r2SCAN+rVV10 run on triclinic Ba8V2ON8 [#2], ISPIN = 1 finished: density = 5.71 g/cm^3, energy of cohesion = 4.94 eV atom⁻¹